[r2SCAN meta-GGA] Ba4SbAsBr2 (space group I-4m2): electron effective mass = 0.38 m0
[DFT (PBEsol)] Mn4FeRu3Ni4Al4 (space group P-43m): net spin moment = 0.99 μB per atom
[AM05] Pb2SeTe (space group P4/mmm) (remark: doubtful: it includes the strain energy of another functional's geometry): total energy with respect to the Imma-ordered phase = 13.23 meV atom⁻¹
[r2SCAN meta-GGA] CaInAsSe (space group R3m): D_calc = 4.022 g/cm³, average nearest-neighbor distance = 2.706 angstrom, a = 4.411 angstrom, c-axis length = 22.69 angstrom, average distance from the Ca site to its 4 nearest neighbors = 2.819 angstrom